According to r2SCAN+D3(BJ), Ga₂S₂Se (space group R3̄m, #166) has a formation energy from the elements of -0.65 eV per atom. According to SevenNet-l3i5 (machine-learned potential), diaboleite (H₄Pb₂CuO₄Cl₂) has a formation energy from the elements of -1.02 eV per atom. According to BEEF-vdW, Hf₄Co₃Au (space group Pm, #6) has a formation energy from the elements of -0.36 eV per atom. According to BEEF-vdW, FeRhNi4 (space group Amm2) (remark: doubtful: it includes the strain energy of another functional's geometry) has a formation energy from the elements of -0.02 eV per atom.